Computed values

Zn7Ag2Ca3 [R-3m, #166] by DFT-HSE06 => electronic DOS in a window of about ±0.4 eV centered on the Fermi energy 0.391 states/eV per atom
Ta5VFeIr [Pmm2] by DFT-HSE06 => electronic DOS in a window of about ±0.4 eV centered on the Fermi energy 0.418 states/eV per atom, energy relative to the composition-weighted average of V6FeIr and Ta6FeIr in their Pm-3 forms 31.50 meV/atom
InNiRhZr [F-43m, #216] by optB88-vdW => electronic DOS in a window of about ±0.4 eV centered on the Fermi energy 0.795 states/eV per atom
GaCuPdHf [F-43m, #216] by DFT-PBEsol => electronic DOS in a window of about ±0.4 eV centered on the Fermi energy 0.374 states/eV per atom
Ga2PtMg6 [P-62m, #189] by DFT-HSE06 => electronic DOS in a window of about ±0.4 eV centered on the Fermi energy 0.307 states/eV per atom
Al5W2 [P4/mbm, #127] by WC => electronic DOS in a window of about ±0.4 eV centered on the Fermi energy 0.442 states/eV per atom
CuRh3 [P-6m2, #187] by r2SCAN+SOC => electronic DOS in a window of about ±0.4 eV centered on the Fermi energy 1.419 states/eV per atom
SnAl5Ca2Sr3 [P-6m2, #187] by DFT-HSE06 => electronic DOS in a window of about ±0.4 eV centered on the Fermi energy 0.321 states/eV per atom
PdZrMoSe6 [Cm], neutral B interstitial, 27-atom cell by rVV10 => electronic DOS in a window of about ±0.4 eV centered on the Fermi energy 0.333 states/eV per atom
NiAuSb [F-43m, #216], Au-site Ag (Ag_Au), 1 of 8 replaced by DFT-PBEsol => electronic DOS in a window of about ±0.4 eV centered on the Fermi energy 0.551 states/eV per atom
Ga3Zr5 [P63/mcm, #193], Zr-site Hf (Hf_Zr) (8-fold site), 1 of 20 replaced by DFT-PBEsol => electronic DOS in a window of about ±0.4 eV centered on the Fermi energy 0.977 states/eV per atom
Zn2AuMg [I4/mmm, #139], Zn-site Al (Al_Zn), 1 of 16 replaced by r2SCAN+SOC => electronic DOS in a window of about ±0.4 eV centered on the Fermi energy 0.231 states/eV per atom
Cu4La2CaSi4 [Immm, #71], neutral La monovacancy (V_La), 33 atoms per supercell by DFT-r2SCAN => electronic DOS in a window of about ±0.4 eV centered on the Fermi energy 0.447 states/eV per atom
In2NAs [Pmc21, #26] by optPBE-vdW => electronic DOS in a window of about ±0.4 eV centered on the Fermi energy 0.091 states/eV per atom
Ir3Ta2Mg2 [R-3m, #166], Ir-site Pt (Pt_Ir) (11-fold site), 1 of 12 replaced by DFT-PBEsol => electronic DOS in a window of about ±0.4 eV centered on the Fermi energy 0.396 states/eV per atom
Fe5Mn [P6/mmm, #191] by MGGAC => electronic DOS in a window of about ±0.4 eV centered on the Fermi energy 1.421 states/eV per atom